Simulation summary

crystal  space group  functional  remark  highest optical phonon frequency at Γ [cm-1]
Pb2ZrTiO6  Amm2, no. 38  PBE  without LO-TO splitting  784
Li2GaAlO4  C2/m  PBE  without LO-TO splitting  620
HfSiC2  P3m1, no. 156  PET-OMAD-S (machine-learned potential)  without LO-TO splitting  779
ZnSiN2  P3m1, no. 156  r2SCAN+D3(BJ)  without LO-TO splitting  1034